hafnon (HfSiO4), Co dopant on a Hf site, charge +1, spin 3, about C1 symmetry, nucleus: Hf with 8 O at 2.07 to 2.28 Å, 3.87 Å from the atom with the most spin by HSE (remark: hardly checked against measurements for such a metal; a lower, rearranged state exists; the ground state is unsure; the isotropic part lacks core polarization) => smallest-magnitude principal value of the ¹⁷⁷Hf hyperfine tensor -2.92 MHz, ¹⁷⁷Hf A-tensor eigenvalue of intermediate magnitude -3.05 MHz, hafnium-177 hyperfine interaction tensor eigenvalue farthest from zero -3.32 MHz
EtOH adsorbed on Si(111), with one F on each top Si atom, coverage 0.87 per nm², intact by rev-vdW-DF2//r²SCAN+rVV10 (remark: not checked against measurements; an idealized termination) => adsorption energy, negative when adsorption is favourable -0.33 eV
zinc-blende CdTe (F-43m), Ge on Cd's site, in its lowest form at each charge by r²SCAN (remark: not checked against measurements) => principal value of the isotropic elastic dipole tensor, P, for q = +2 and EF = E_VBM (positive = expansive) 1.3 eV
HfO2/SiO2 on Si0.75Ge0.25(001) strained to Si, O atom (bonded to 2 Si at 1.61 to 1.63 Å with an angle of 159°; 2.3 Å from the defect's centre; 0.1 Å into the Si0.75Ge0.25 from the Si0.75Ge0.25/SiO2 interface at the channel's lower face) at a Si dangling bond (backed by two Ge and one O) with added S (charge 0; spin moment 1 μB; 0.8 Å into the amorphous SiO2 from the Si0.75Ge0.25/SiO2 interface at the channel's lower face) in a stack by PBEsol ΔSCF on HSE06 geometries (remark: atoms' shifts narrowly missed their lab check; one small model of the interface; the alloy is an ordered stand-in) => O 1s chemical shift due to initial-state effects, relative to the same atom in the defect-free system -0.27 eV, final-state (screening) contribution to the O 1s binding energy shift relative to the same atom in the defect-free structure -0.29 eV
MoCl5/SiHCl3/H2 thermal ALD of Mo5Si3 (dosed in that order) on Si-terminated Mo5Si3(110), doses: 10 Pa for 2 s then 100 Pa for 10 s then 100 Pa for 10 s, with 5 s purges by a mean-field microkinetic model on r²SCAN+rVV10//rev-vdW-DF2 (worse than guessing on published processes) (remark: this model missed its lab check; some by-products' volatility is assumed; saturation is unsure, as dense layers rebuild the surface; no growth of Mo5Si3, with solid MoCl2 favoured; that may be false, as this functional puts deposition too far uphill) => net Mo GPC at 100 °C 0.00 atoms/nm², net Si GPC at 100 °C 0.00 atoms/nm², net Mo GPC at 200 °C 0.00 atoms/nm², net Si GPC at 200 °C 0.00 atoms/nm²
monoclinic-phase ZrO2(-111) after hydroxylation, with 2.3 nm⁻² terminal OH, 2.3 nm⁻² bridging OH and 2.3 nm⁻² H2O, etch step *Zr + *OH + HF(g) + NH3(g) → *Zr-F + H2O(g) + NH3(g) (HF turning OH into H2O, with NH3 as the proton's relay), cell area 1.33 nm² by rev-vdW-DF2//r²SCAN+rVV10 (remark: not checked against measurements; the product is barely a minimum) => reaction energy from separated reactants to adsorbed products -1.92 eV
gas-phase reaction Hf(CH3CH(CH3)O)4 + SiH3NHSiH3 → Hf(CH3CH(CH3)O)3(N(SiH3)2) + CH3CH(CH3)OH, second reactant: a molecular model of an imide bridge; surface modeled: silicon nitride by PBE0-D3(BJ)//ωB97X-D3(BJ) (remark: not checked against measurements) => ΔH_rxn at 298 K 35.2 kJ/mol
gas-phase reaction ScBrF2 + HF → ScF3 + HBr by collision-limit rate theory on CCSD(T)//ωB97X-D3(BJ) (remark: the same calculation in ωB97M-V missed its lab check on rates; no saddle was found, and the real rate may be far lower) => upper limit to log₁₀ k at 100 °C (high-pressure limit, k in cm³ molecule⁻¹ s⁻¹) -9.4, upper limit to log₁₀ k at 200 °C (high-pressure limit, k in cm³ molecule⁻¹ s⁻¹) -9.4, upper limit to log₁₀ k at 300 °C (high-pressure limit, k in cm³ molecule⁻¹ s⁻¹) -9.4, upper limit to log₁₀ k at 400 °C (high-pressure limit, k in cm³ molecule⁻¹ s⁻¹) -9.4
tetragonal Al3Ti (I4/mmm), vacancy-mediated migration of K, Al-substitutional, in a pair with V_Al, rich limits at Δμi = 0 or zero vacancy formation energy, whichever is reached first, without other compounds by r²SCAN (remark: this method missed its lab check; diffusion in real samples may be far faster) => diffusion activation energy at the equilibrium vacancy concentration under Ti-rich conditions 2.86 eV, diffusion activation energy at the equilibrium vacancy concentration under Al-rich conditions 3.44 eV
4H-SiC (P63mc), Al on Si's site next to B on C's site, 4H polytype, charge +4, C3v symmetry, local vibrational mode: the highest of 2, mostly of atoms other than the defect's B, 2-fold degenerate, in a phonon gap by r²SCAN => normalized kinetic energy distribution (KED) weight of the C atom contributing 4th most to the mode out of 4 nearby 0.04, squared amplitude of the normalized mass-weighted eigenvector on a C atom 1.75 Å from the defect B 0.04
OH-terminated α-cristobalite SiO2(101) with 4.9 single Si-OH groups per nm², band of the O-H stretch of weakly hydrogen-bonded OH bonded to Si (the higher in wavenumber of 2 such; 2 modes per cell) at the reacting site before the step O-H* + Hf(MeCp)2Me(OMe) → O-Hf(MeCp)2(OMe)* + CH4, 1.6 nm² surface cell by GGA-PBEsol (remark: not checked against measurements; rough, from few k-points) => sum of the two in-plane components of the infrared intensity per cell 790 km/mol
bare (110)-oriented Mo, band of the bend of CH bonded to two C and two Mo (mixed with the C-C stretch of CH bonded to two C and two Mo; the 3rd highest in wavenumber of 7 such; 2 modes per cell) at the reacting site before the step C5H5* + H* → CpH (earlier: CpH dissociates at a bond to H), 1.1 nm² surface cell by r²SCAN+rVV10 => fraction of the band's vibrational character from the assigned motion 70 %
hydroxylated α-Al2O3(0001) surface with 15.3 bridging OH groups per nm², surface O atom (bonded to H and 2 Al, and to Ni of the adsorbate; donating 2 H bonds to O; 0.1 Å above the adsorbate-free surface's top heavy atom) beside the adsorbed product of the step Ni(CO)4 → Ni(CO)3* + CO, θ = 0.73 nm⁻² by HSE06 ΔSCF on r²SCAN+rVV10 geometries (remark: its lab check passed, but had no case like this; the product may have lower forms) => O 1s binding energy (referenced to the vacuum level of the adsorbate-free surface, calibrated to one measured line) 535.68 eV, EB(O 1s) − EB(substrate O 1s) 1.52 eV
bare (010) face of beta-phase Ga2O3, reaction GaCl3(DME)* + 3 H* (on O) → Ga vacancy holding 3 H + GaCl3(DME)(g) (DME = 1,2-dimethoxyethane) at a top Ga atom (originally bonded to 3 O), 1.37 nm² supercell by ωB97M-V//r²SCAN+rVV10 (remark: not checked against measurements; a state may be metastable; the surface is metastable, as it has a lower form) => energy cost of releasing the etch product from the surface into the gas phase 3.78 eV
bare Al(100) following bromine adsorption, 12.6 × 10¹⁴ cm⁻² Br added, reaction HBr(g) → Br(surface) + 1/2 H2(g), 1.27 nm² supercell by RPBE//r²SCAN+rVV10 (remark: r2SCAN+rVV10 missed its lab check; a rebuilt layer, which a real surface needn't reach) => ΔEr averaged over coverage from 0 to this value -0.93 eV
PH3 on the bare nickel (100) surface, coverage 1.04 per nm², reacted: split into P (on Ni) and 3 × H (on Ni), 3 P-H bonds opened by rev-vdW-DF2 (remark: the same calculation in r2SCAN+rVV10 missed its lab check; other products may be lower) => energy of reactive adsorption from the gas phase, negative for exothermic adsorption -3.75 eV